First-principles data

Formula  Case  Functional  Remark  Result
a Ga vacancy near the interface of SiO2 on GaN(1-100)  6.2 Å into the GaN from interface 2, at a site bonded to 4 N  HSE06  one site in one model; a metastable level; the defect moves or rebonds away from this site; a broken-symmetry spin state; this method missed its lab check; includes rebonding  vertical level above valence band of GaN (charge +2 to +1) 1.92 eV; relaxation energy after the vertical transition (charge +2 to +1) 0.79 eV; mass-weighted displacement ΔQ between the charge states (+2/+1) 12.5 amu^½ Å
V_Ga near the Al₂SiO₅/GaN(0001) interface  GaN (0001) Ga-face against Al₂SiO₅, interface 1, 6.1 Å into GaN, site bonded to 4 N  HSE06  one site in one model; a metastable level; the defect moves or rebonds away from this site; a broken-symmetry spin state; this method missed its lab check; includes rebonding  vertical level above valence band of GaN (charge +2 to +1) 2.66 eV; relaxation energy after the vertical transition (charge +2 to +1) 1.70 eV; mass-weighted displacement ΔQ between the charge states (+2/+1) 11.7 amu^½ Å
O interstitial defect near the HfO₂–GaN(0001) interface  3.3 Å into the GaN from interface 1, the Ga face, (0001), of GaN against HfO2, bonded to 4 Ga at charge +2, bonded to 2 Ga + 1 N at charge 0  HSE06  one site in one model; includes a wider rearrangement of the stack; the defect moves or rebonds away from this site; this method missed its lab check; includes rebonding  vertical level above valence band of GaN (charge +2 to +1) 2.45 eV; relaxation energy after the vertical transition (charge +2 to +1) 1.04 eV; vertical level above valence band of GaN (charge +1 to +2) 0.27 eV; relaxation energy after the vertical transition (charge +1 to +2) 1.14 eV; mass-weighted displacement ΔQ between the charge states (+2/+1) 3.5 amu^½ Å
Al vacancy near the pseudomorphic Al₀.₅Ga₀.₅N/GaN(0001) interface  1.6 Å from interface 1 toward the Al₀.₅Ga₀.₅N interior, Ga-face ((0001)) GaN abutting Al₀.₅Ga₀.₅N, 4 N neighbour shell  HSE06  one site in one model; a metastable level; a broken-symmetry spin state; this method missed its lab check  vertical level above valence band of GaN (charge +1 to 0) 1.05 eV; relaxation energy after the vertical transition (charge +1 to 0) 0.37 eV; vertical level above valence band of GaN (charge 0 to +1) 0.32 eV; relaxation energy after the vertical transition (charge 0 to +1) 0.36 eV; mass-weighted displacement ΔQ between the charge states (+1/0) 1.5 amu^½ Å
H interstitial defect near the Si₃N₄–GaN(1-100) interface  1.3 Å inside a-Si₃N₄ from interface 2, coordinated by 1 N (q = +1) or 1 Si (q = -1)  HSE06  one site in one model; a metastable level; the H stays a proton, with its electrons on the stack's own atoms; this method missed its lab check; includes rebonding  vertical level above valence band of GaN (charge -1 to 0) 0.97 eV; relaxation energy after the vertical transition (charge -1 to 0) 1.47 eV; mass-weighted displacement ΔQ between the charge states (0/-1) 2.6 amu^½ Å